* tetragonal rutile tin(IV) oxide, defect pair of nitrogen replacing oxygen and antimony replacing tin, q = 0, point group Cs: HSE06 at r2SCAN's lattice nitrogen–antimony bond distance in the defect center 1.964 Å